First-principles data

Formula & Method & Re-O distance (new bond in the first product) [Å] & Re-O Mayer bond order (new bond in the first product) & Hirshfeld charge on the Re in the first product [e] & H-Cl distance (new bond in the second product) [Å] & H-Cl Mayer bond order (new bond in the second product) \\
\hline
protolytic elimination of HCl from ReCl$_{5}$ + H$_{2}$O$_{2}$ to form Re(OOH)Cl$_{4}$ in the gas phase & ωB97X-D3(BJ) & 1.82 & 1.36 & 0.52 & 1.28 & 0.99 \\